With DFT (r2SCAN), we obtain for Na₃Au₅S₄ (space group Ccc2, no. 37) a modulus of rigidity (G) of 9 GPa and a modulus of elasticity of 25 GPa.

With DFT (r2SCAN), we obtain for Cs₂NaAs₃O₉ (space group P2₁/c, no. 14) a modulus of rigidity (G) of 12 GPa and a modulus of elasticity of 32 GPa.